Calculated properties

[r2SCAN] TiSn3O8 (Immm): density = 6.30 g/cm³, energy above competing phases = 28 meV/atom, cohesive energy = 5.27 eV/atom
[r2SCAN] nickel tantalum oxide NiTaO4 (#109): density = 7.93 g/cm³, energy above competing phases = 55 meV/atom, cohesive energy = 6.19 eV/atom
[r2SCAN+rVV10] cerium indium oxide Ce2InO2 (#139): density = 6.61 g/cm³, energy above competing phases = 14 meV/atom, cohesive energy = 6.03 eV/atom, states at Fermi level = 1.06 per eV per atom
[r2SCAN] inverse perovskite Lu3InN: density = 10.75 g/cm³, energy above competing phases = -67 meV/atom, cohesive energy = 5.18 eV/atom, states at Fermi level = 0.37 per eV per atom
[r2SCAN] BaCo2Ge2 (I4/mmm): density = 6.58 g/cm³, energy above competing phases = 51 meV/atom, cohesive energy = 4.16 eV/atom, states at Fermi level = 0.29 per eV per atom
[r2SCAN] calcium tantalum carbide CaTa2C3 (#164): density = 9.70 g/cm³, energy above competing phases = 116 meV/atom, cohesive energy = 7.23 eV/atom, states at Fermi level = 0.16 per eV per atom
[r2SCAN] barium tungsten oxide Ba3W2O9 (#167): density = 7.35 g/cm³, energy above competing phases = -2 meV/atom, cohesive energy = 6.30 eV/atom
[PBEsol] Ti-Ru-Hg compound Ti4RuHg (#123): density = 8.40 g/cm³, energy above competing phases = 46 meV/atom, states at Fermi level = 0.71 per eV per atom
[r2SCAN+rVV10] bismuth indium telluride BiInTe3 (#11): density = 6.01 g/cm³, energy above competing phases = 109 meV/atom, cohesive energy = 2.78 eV/atom
[r2SCAN] scandium iron silicide Sc3Fe2Si3 (#63), without spin polarization: density = 4.41 g/cm³, cohesive energy = 5.07 eV/atom, states at Fermi level = 0.406 per eV per atom
[r2SCAN] BaPd2Ga (Pmmn): density = 7.37 g/cm³, energy above competing phases = -4 meV/atom, cohesive energy = 4.00 eV/atom, states at Fermi level = 0.33 per eV per atom
[r2SCAN] Mo-Sn compound MoSn2 (#180): density = 8.86 g/cm³, energy above competing phases = 61 meV/atom, cohesive energy = 3.99 eV/atom, states at Fermi level = 0.40 per eV per atom
[r2SCAN] barium boride BaB6 (#221): density = 4.32 g/cm³, cohesive energy = 6.10 eV/atom, states at Fermi level = 0.01 per eV per atom [measured: density = 4.36 g/cm³ (cubic, 289 K)]
[r2SCAN] tantalum niobium carbide TaNb4C4 (#8): density = 9.02 g/cm³, energy above competing phases = 11 meV/atom, cohesive energy = 7.80 eV/atom, states at Fermi level = 0.29 per eV per atom
[r2SCAN] ThAsS (#129): density = 8.31 g/cm³, energy above competing phases = 29 meV/atom, cohesive energy = 5.68 eV/atom, states at Fermi level = 0.34 per eV per atom
[r2SCAN] Mg-W-Rh compound MgW15Rh48 (#42): density = 14.26 g/cm³, energy above competing phases = -5 meV/atom, cohesive energy = 6.26 eV/atom, states at Fermi level = 0.70 per eV per atom
[r2SCAN] Ir-Ga compound Ir2Ga5 (#15): density = 10.71 g/cm³, energy above competing phases = 22 meV/atom, cohesive energy = 4.48 eV/atom, states at Fermi level = 0.15 per eV per atom
[r2SCAN] PdNb31N32 (Pm-3m): density = 8.28 g/cm³, energy above competing phases = 262 meV/atom, cohesive energy = 6.61 eV/atom, states at Fermi level = 0.48 per eV per atom
[r2SCAN+rVV10] potassium zinc selenide K2Zn3Se4 (#72): density = 4.34 g/cm³, energy above competing phases = -5 meV/atom, cohesive energy = 3.02 eV/atom
[r2SCAN] manganese niobium selenide MnNbSe5 (#11): density = 5.58 g/cm³, energy above competing phases = 2 meV/atom, cohesive energy = 3.92 eV/atom, states at Fermi level = 0.26 per eV per atom
[r2SCAN+rVV10] lithium manganese iodide LiMnI4 (#10): density = 4.95 g/cm³, energy above competing phases = 38 meV/atom, cohesive energy = 2.64 eV/atom, states at Fermi level = 0.31 per eV per atom
[r2SCAN] titanium vanadium carbide Ti3VC2 (#74): density = 4.81 g/cm³, energy above competing phases = 66 meV/atom, cohesive energy = 6.35 eV/atom, states at Fermi level = 0.49 per eV per atom
[r2SCAN] fluorite-type PtGa2: density = 10.63 g/cm³, energy above competing phases = -44 meV/atom, cohesive energy = 4.42 eV/atom, states at Fermi level = 0.36 per eV per atom
[r2SCAN] Ir31Cu (Pm-3m), no spin: density = 22.10 g/cm³, cohesive energy = 7.01 eV/atom, states at Fermi level = 0.749 per eV per atom
[r2SCAN] Ce-Co-Cu compound CeCo3Cu2 (#191): density = 8.61 g/cm³, energy above competing phases = 22 meV/atom, cohesive energy = 4.39 eV/atom, states at Fermi level = 0.63 per eV per atom
[r2SCAN] magnesium zirconium nitride MgZr2N3 (#62): density = 5.95 g/cm³, energy above competing phases = 5 meV/atom, cohesive energy = 6.32 eV/atom, states at Fermi level = 0.16 per eV per atom
[r2SCAN] Sc2CuAl3 (P63/mmc): density = 3.81 g/cm³, energy above competing phases = 6 meV/atom, cohesive energy = 4.30 eV/atom, states at Fermi level = 0.66 per eV per atom
[r2SCAN] LuSnSbO6 (#149): density = 7.42 g/cm³, energy above competing phases = 31 meV/atom, cohesive energy = 5.35 eV/atom
[rev-vdW-DF2] GeAs2Se4 (#166): density = 5.59 g/cm³, energy above competing phases = 4 meV/atom
[r2SCAN] potassium thulium oxide KTmO2 (#166): density = 6.50 g/cm³, energy above competing phases = -160 meV/atom
[LDA] hafnium zirconium oxide Hf2Zr2O (#123): density = 10.60 g/cm³, energy above competing phases = 22 meV/atom, states at Fermi level = 0.68 per eV per atom
[r2SCAN+rVV10] C4H2O3 (#19): density = 1.67 g/cm³, energy above competing phases = 284 meV/atom, cohesive energy = 5.43 eV/atom